Calculated properties

We ran DFT (r2SCAN) on Sc3VFe8 in R3m, No. 160 and found that its mean atoms-in-molecules (AIM) basin volume for Sc is 10.9 Å3, its mean atoms-in-molecules (AIM) basin volume for V is 13.6 Å3 and its mean atoms-in-molecules (AIM) basin volume for Fe is 15.5 Å3.
When Cs2LiVS4 in Fddd, No. 70 is calculated with r2SCAN+rVV10, the electron effective mass m* is 1.90 mₑ.
When FrAmS2 in R-3m, No. 166 is calculated with r2SCAN+rVV10, the electronic density of states N(EF) with SO coupling is 0.59 per eV per atom.
When olivine-type Ca2GeS4 is calculated with r2SCAN+rVV10 shifted to the HSE06 gap, the refractive index n along [100] at λ = 589 nm is 2.17, the refractive index nb at 589 nm is 2.16 and the refractive index for 589 nm light polarised parallel to the c-axis is 2.22.
When CsAgYCl5 in C2/c, No. 15 is calculated with r2SCAN+rVV10, the electric field gradient Vzz at Cs is -5.78 ×10²¹ V/m², the asymmetry parameter of the electric field gradient at Cs is 0.93, the Cs quadrupolar coupling constant CQ (absolute value) is 0.479 MHz, the highest NQR transition frequency for Cs is 0.093 MHz, the electric field gradient Vzz at Ag is 4.79 ×10²¹ V/m² and the asymmetry parameter of the electric field gradient at Ag is 0.83.
When CuMnP2S6 in C2, No. 5 is calculated with r2SCAN+rVV10, the G-modulus is 17.9 GPa, the Young's modulus is 45.5 GPa, the Poisson's ratio is 0.27, the ρ is 3.14 g/cm³, the bulk modulus is 26.2 GPa and the universal elastic anisotropy index is 4.2.
We ran DFT (r2SCAN) on VCrGa in C2/m, No. 12 and found that its mean net atomic charge of V from Bader analysis is 0.54 e, its mean net atomic charge of Cr from Bader analysis is -0.01 e and its mean net atomic charge of Ga from Bader analysis is -0.53 e.
When BaAgTeCl in P4/nmm is calculated with r2SCAN+rVV10, the hole eff. mass (ab plane) is 0.59 mₑ and the effective hole mass along the crystallographic c axis is 5.0 mₑ.
We ran DFT (r2SCAN) on Dy2GeO5 in C2/c, No. 15 and found that its elastic modulus c11 is 204 GPa, its elastic modulus c12 is 56.2 GPa, its elastic modulus c13 is 65.1 GPa, its elastic modulus c22 is 149 GPa, its elastic modulus c23 is -3.6 GPa and its elastic modulus c33 is 153 GPa.
When Cs2Li2CeSe4 in C2/m, No. 12 is calculated with r2SCAN+rVV10, the atomic volume is 29.2 Å³/atom.
We ran r2SCAN+rVV10 on C20H20I2N8 in P-1, No. 2 and found that its atomic volume is 10.8 Å³/atom.
We ran DFT (r2SCAN) on AgNiSe4 in P2/c, No. 13 and found that its formation energy is -0.12 eV/atom.
We ran r2SCAN shifted to the HSE06 gap on Ti3Pd4Sb4 in I-42m and found that its ordinary refractive index at 589 nm is 4.97 and its refractive index for 589 nm light polarised parallel to the c-axis is 4.93.
When C12H17OP in P21, No. 4 is calculated with r2SCAN+rVV10, the me* along a is 3.5 mₑ and the electron effective mass along b is 8.6 mₑ.
When Y4Ni2SnGe4 in C2/m, No. 12 is calculated with DFT (r2SCAN), the R(450 nm) is 45 %, the R(550 nm) is 51 %, the R(633 nm) is 52 % and the R(650 nm) is 52 %.
We ran DFT (r2SCAN) on Y2Ag5 in Ibam, No. 72 and found that its L* value is 79, its a* value is 1, its colour coordinate b* is 3 and its CIELAB chroma C* is 3.